Calculations on an interstitial Ag atom in a-SiOₓ (x = 1.5) (defect charge +1, ensemble average over cells) with DD-PBE0 on r2SCAN geometries (remark: not checked against measurements; the glass is a bond-switching model) yield a barrier to migrate 10 Å from its lowest site of 0.32 eV. Calculations on the gas-phase oxidative addition NbHCp2 + H2 → NbH3Cp2 with ωB97X-D3(BJ) yield a reaction entropy at 298 K and 1 bar of -144.1 J/(mol K) and a zero-point contribution to the reaction enthalpy of 21.7 kJ/mol. With transition-state theory with Eckart tunneling on r2SCAN-D4//ωB97X-D3(BJ), we obtain for the gas-phase abstraction Ir(acac)3 + OH → Ir(CH3C(O)CHC(CH2)O)(acac)2 + H2O (acac: acetylacetonate) (remark: not checked against measurements) a log10 of the rate constant in cm³ molecule⁻¹ s⁻¹ (100 °C, high-pressure limit) of -9.3, a log10 of the rate constant in cm³ molecule⁻¹ s⁻¹ (200 °C, high-pressure limit) of -9.4, a log10 of the rate constant in cm³ molecule⁻¹ s⁻¹ (300 °C, high-pressure limit) of -9.8 and a log10 of the rate constant in cm³ molecule⁻¹ s⁻¹ (400 °C, high-pressure limit) of -10.1. With HSE06 on r2SCAN geometries, we obtain for a Ga atom (bonded to 4 O and 1 H; to 5 O without the defect; 1.81 Å from the defect) at an O vacancy with one H 2.6 Å away (charge -1; as H on metal; the missing O was bonded to 4 Ga; the metals nearest to the vacant site are Ga at 1.5 Å, Ga at 1.8 Å, Ga at 2.3 Å, Ga at 2.3 Å and Ga at 3.3 Å) in non-crystalline Ga₂O₃ (remark: such values missed their lab check; a learned potential made the glass; metals trap two of the electrons) a quadrupole coupling C_Q of ⁷¹Ga of -13.2 MHz.